{"compound": "cubic NpN", "space_group": "Fm-3m", "measured": "density 14.2 g/cm³ (X-ray density)", "method": "DFT-r2SCAN", "calculated density [g/cm³]": 13.63, "cohesive energy E_c [eV/atom]": 6.13}